r2SCAN meta-GGA gives the hafnium nickel silicide HfNi2Si2 (I4/mmm) (under uniaxial strain of +2% in the [001] direction, other dimensions fixed) a phonon-limited resistivity at 300 K of 12.9 μΩ cm.

rVV10 gives Mo2S3Se (Pm) a formation energy of -0.74 eV/atom.

N12 predicts that the cesium lithium tin sulfide CsLiSnS2 (C2/m) (remark: doubtful: it includes the strain energy of another functional's geometry) has a formation energy of -0.88 eV/atom.

PBE0 predicts that Ba2LaSbO6 (Fm-3m) (in the Ba2HoSbO6 lattice) has a computed band gap of 6.76 eV.

r2SCAN+D3(BJ)-ATM+SOC gives the francium selenide Fr2Se3 (Cmc21) a mean electron effective mass of 0.51 m_e.

HSE03 predicts that BaCaCO3F2 (P63/mmc) has a computed smallest direct gap of 6.619 eV.

DFT (PBEsol) gives BAl3N2As2 (Cm) a bulk modulus of 123 GPa.

HSE06+D3(BJ) predicts that SO3 (P21/c) (remark: without LO-TO splitting) has a highest zone-center phonon frequency of 1563 cm-1.

SCAN+rVV10 gives tin sesquiselenide (R-3m) (in the Sn2Te3 lattice) (remark: doubtful) a density of states within about 0.2 eV of the Fermi level of 0.252 states/eV per atom.

r2SCAN meta-GGA predicts that BaCa2SeO6 (R-3) (+2% biaxial strain in the (0001) plane, other dimensions held) has a mean distance to the nearest neighbour of 2.028 Å, a shortest distance from Se to its first shell of neighbours of 1.832 Å and a longest distance from Se to its first shell of neighbours of 1.832 Å.

DFT-LDA gives Zn3S2Se (Imm2) a formation energy of -0.85 eV/atom.

AM05 predicts that Cs3RbPb4I12 (Pm) (remark: doubtful: it includes the strain energy of another functional's geometry) has a formation energy of -1.09 eV/atom.

r2SCAN+D3(BJ) gives Sn3GeS2Se6 (Pm) a mean electron effective mass of 0.33 m_e.

TPSS predicts that Pd2InHf (P4/mmm) has a formation energy of -0.64 eV/atom.

revTPSS predicts that NaGaSiO4 (I-4) (remark: doubtful: it includes the strain energy of another functional's geometry) has a formation energy of -2.29 eV/atom.

HSEsol gives Ag2InGaSeTe3 (P1) a longitudinal speed of sound in a polycrystal of 3.499 km/s, a transverse speed of sound in a polycrystal of 1.710 km/s and an elastic Debye temperature of 184.5 K.